- AlCrO3 (P21/m): r2SCAN+U+rVV10 formation energy per atom -2.79 eV/atom
- TiWAl6 (P4/mmm): DFT-r2SCAN formation energy per atom -0.32 eV/atom
- HfIr2 (I41/amd): DFT-r2SCAN formation energy per atom -0.92 eV/atom
- SrGa2B2O7 (Cmcm): DFT-r2SCAN formation energy per atom -2.57 eV/atom